DFT results

alpha-Al2O3 (space group R-3c), C on Al's site next to Zn on Al's site, charge +1, spin 1/2, about C1 symmetry, nucleus: C with 3 O at 1.28 to 1.30 Å, part of the defect, 2.83 Å from the atom with the most spin by r2SCAN on HSE06 geometries (remark: in a test radical the isotropic part was over 25% off the all-electron value) → isotropic ¹³C hyperfine coupling a -0.13 MHz, axial ¹³C hyperfine coupling b (A∥ = a + 2b) 0.65 MHz
cubic diamond (carbon), complex of Al on a lattice site and Be on a lattice site, charge 0, spin 1/2, about Cs symmetry, nucleus: C with 4 C at 1.53 to 1.54 Å, 2.41 Å from the atom with the most spin, mean of 2 alike by DD-PBE0 on HSE06 geometries → isotropic ¹³C hyperfine coupling a 16.9 MHz, axial ¹³C hyperfine coupling b (A∥ = a + 2b) 4.91 MHz, net spin on the atom (in its Voronoi cell) 0.034 electrons
beta-silicon nitride, complex of a C-on-Si substitution and a Ge-on-Si substitution, charge -1, spin 1/2, about C1 symmetry, nucleus: C with 3 N at 1.43 to 1.45 Å, part of the defect and with the most spin by HSE06 → isotropic ¹³C hyperfine coupling a 161 MHz, axial ¹³C hyperfine coupling b (A∥ = a + 2b) 75.1 MHz, net spin on the atom (in its Voronoi cell) 0.616 electrons, net s spin on the atom (in its PAW sphere) 0.036 electrons, net p spin on the atom (in its PAW sphere) 0.392 electrons
4H-silicon carbide, complex of a vanadium-on-Si substitution and a C vacancy, 4H polytype, charge +2, spin 1/2, on the hexagonal site of C and the quasi-cubic site of Si, about Cs symmetry, nucleus: C with 4 Si at 1.86 to 1.97 Å, 2.85 Å from the atom with the most spin by DD-PBE0 on HSE06 geometries → isotropic ¹³C hyperfine coupling a 11.1 MHz, axial ¹³C hyperfine coupling b (A∥ = a + 2b) 2.85 MHz, net spin on the atom (in its Voronoi cell) 0.021 electrons
zinc-blende boron nitride, complex of a C-on-B substitution and a Si-on-B substitution, charge +1, spin 1/2, about Cs symmetry, nucleus: C with 3 N at 1.45 Å, part of the defect and with the most spin by PBEsol on HSE06 geometries (remark: this charge is never the stable one) → isotropic ¹³C hyperfine coupling a 118 MHz, axial ¹³C hyperfine coupling b (A∥ = a + 2b) 68.0 MHz, net spin on the atom (in its Voronoi cell) 0.520 electrons
monoclinic zirconia, complex of a C-on-O substitution and a Mg-on-Zr substitution, charge 0, spin 1, on the O site with 3 Zr at a mean 2.09 Å, about C1 symmetry, nucleus: C with 1 O at 1.32 Å, 3 Zr at 2.36 to 2.71 Å and 1 Mg at 2.40 Å, part of the defect and with the most spin by DD-PBE0 on HSE06 geometries → isotropic ¹³C hyperfine coupling a 45.1 MHz, axial ¹³C hyperfine coupling b (A∥ = a + 2b) -30.0 MHz, net spin on the atom (in its Voronoi cell) 1.185 electrons
aluminum nitride, complex of a C-on-N substitution and a Ca-on-Al substitution, charge +1, spin 1/2, about Cs symmetry, nucleus: C with 3 Al at 1.97 to 1.98 Å and 1 Ca at 2.31 Å, part of the defect, 3.75 Å from the atom with the most spin by DD-PBE0 on HSE06 geometries (remark: this charge is never the stable one) → isotropic ¹³C hyperfine coupling a -1.57 MHz, axial ¹³C hyperfine coupling b (A∥ = a + 2b) -30.3 MHz, net spin on the atom (in its Voronoi cell) -0.005 electrons
Si2N2O (space group Cmc21), C on N's site next to C on N's site, charge 0, spin 1, about C1 symmetry, nucleus: C with 3 Si at 1.81 to 1.82 Å, part of the defect and with the most spin by PBEsol on HSE06 geometries → isotropic ¹³C hyperfine coupling a 34.4 MHz, axial ¹³C hyperfine coupling b (A∥ = a + 2b) 30.3 MHz, net spin on the atom (in its Voronoi cell) 0.784 electrons
diamond cubic Si (space group Fd-3m), C on Si's site next to Te on Si's site, charge +1, spin 1/2, about C3v symmetry, nucleus: C with 3 Si at 1.92 Å, part of the defect and with the most spin by HSE06 (remark: sensitive to the k-mesh; rough, as it's sensitive to the k-mesh) → isotropic ¹³C hyperfine coupling a 85.5 MHz, axial ¹³C hyperfine coupling b (A∥ = a + 2b) 53.9 MHz